Computed values

| compound | space group | method | remark | energy of mixing from Zn3Ga2O6 and Zn3Al2O6 in the R3m structure [meV/atom] |
|---|---|---|---|---|
| monoclinic Zn$_3$AlGaO$_6$ | Pm, monoclinic | WC | doubtful: it includes the strain energy of another functional's geometry | -0.095 |